Computed values

Task: estimate the r2SCAN meta-GGA result for an O atom (bonded to 2 In and 2 Zn; 3.39 Å from the defect) at an O vacancy (charge 0; the missing O was bonded to 1 In, 1 Ga and 1 Zn; nearest metals Ga at 1.4 Å, Zn at 1.8 Å, In at 2.2 Å, Zn at 3.0 Å and In at 3.5 Å) in amorphous InGaZnO4 of low density (5.24 g/cm³) (remark: not checked against measurements; a learned potential made the glass; with the core hole its sign may differ).
Answer: O 1s binding energy shift in the initial-state approximation, relative to the O mean in the pristine film -0.31 eV and initial-state O 1s core-level shift (CLS) from the same atom's binding energy in the pristine structure 0.01 eV